r²SCAN+rVV10 run on SrP15 [P-1], (001) surface, ending in P over 2 P finished: cleavage energy = 26.2 meV/Å², isotropic surface stress f (tensile positive) = 0.4 N/m
HSE06 run on Cs2KMn3F12 [C2/c], (001) surface, ending in half a plane of K over Cs, from the bulk band edges finished: E_vac − E_CBM = 2.49 eV
r²SCAN with HSE06 band edges run on orthorhombic YAlO3 [#62], point defect V_Al, in the growth that favours it most finished: formation energy at the VBM for charge state +1 = 4.94 eV, formation energy at the VBM for charge state -1 = 7.89 eV, formation energy at the VBM for charge state -2 = 8.66 eV, formation energy at the VBM for charge state -3 = 10.50 eV
r²SCAN run on tetragonal Ba2Nb5O9 [#123], Cu in dilute solid solution (remark: it replaces Nb) finished: dissolution energy at saturation = 2.06 eV, solute-induced volume change = 0.5 Å³ per solute atom
r²SCAN with HSE06 band edges run on andalusite (Al2SiO5), point defect N_O, site 4g at 0.42 0.64 0 (remark: further charges may be stable) finished: N_unpaired (q = +2) = 1, N_unpaired (q = 0) = 1, N_unpaired (q = -1) = 0.00
HSE06 run on rhombohedral Sc6MoO12 (11-20) [#148], top layer Sc, then O, O, Sc and O, from the bulk band edges finished: ionization potential = 5.89 eV
r²SCAN with HSE06 band edges run on triclinic Sc2S3 [#2] finished: p-type Fermi-level pinning energy relative to the valence band maximum = 0.69 eV, n-type doping limit below the CBM = -0.19 eV
r²SCAN run on tetragonal ordered PbZr0.75Ti0.25O3 [#107] finished: formation energy = -2.65 eV per atom
HSE06 run on hexagonal La2O3, V_O-V_La associate finished: metastable (−4/−3) charge transition level above the VBM = 5.27 eV, metastable (−4/−3) charge transition level below the CBM = 0.04 eV
r²SCAN+rVV10 run on rhombohedral TlRuO3 [#148] finished: energy above the convex hull = 27 meV atom⁻¹, E_coh = 4.58 eV per atom, ρ = 7.44 g/cm3, formation energy per atom including spin-orbit coupling = -1.033 eV per atom
r²SCAN+rVV10 run on hexagonal BaCuSb (10-12) [#194], top layer CuSb, then 2 Ba finished: change in distance of the outermost Sb atoms from the slab midplane on relaxation = -0.08 Å, change in distance of the outermost Cu atoms from the slab midplane on relaxation = -0.38 Å
r²SCAN with HSE06 band edges run on monoclinic Cu6Zn3Sn3Se4S8 [#8], point defect H_i finished: (0/+1) charge transition level above the VBM = 0.92 eV, (0/+1) charge transition level below the CBM = 0.01 eV, (−1/0) charge transition level above the VBM = 0.92 eV, (−1/0) charge transition level below the CBM = 0.01 eV
r²SCAN+rVV10 with HSE06 band edges run on orthorhombic YGaS3 [#40], point defect S_i (remark: further charges may be stable) finished: (−2/0) charge transition level above the VBM = 2.02 eV, (−2/0) charge transition level below the CBM = 0.83 eV
HSE06 run on AgCuGa2Se4 [I-4], Sr on Ag's site finished: (0/+1) charge transition level above the VBM = 1.30 eV, (0/+1) charge transition level below the CBM = 0.01 eV
HSE06 run on orthorhombic La2SnS5 [#55], point defect N_S, site 4g at 0.19 0.07 0 finished: (0/+1) charge transition level above the VBM = 0.59 eV, (0/+1) charge transition level below the CBM = 0.00 eV
r²SCAN with HSE06 band edges run on high-pressure clinoenstatite (MgSiO3), point defect N_O, site 8f at 0.15 0.44 0.58, in the growth that favours it most (remark: further charges may be stable) finished: defect formation energy with E_F halfway between the VBM and CBM = 1.32 eV